DFT results

oxygen vacancy with an added hydrogen atom near the interface of orthorhombic Hf₀.₅Zr₀.₅O₂(100) deposited on amorphous SiO₂, in orthorhombic Hf₀.₅Zr₀.₅O₂, 0.3 Å from interface 2 by hybrid DFT (HSE06) (remark: one site in one model; the passivant doesn't stay bonded at the defect; includes a wider rearrangement of the stack; its depth differs with its charge; not checked against measurements) -> binding energy (positive if bound) relative to interstitial H 2.8 Å into the amorphous SiO2 (Fermi level at the CBM of orthorhombic Hf0.5Zr0.5O2) -2.58 eV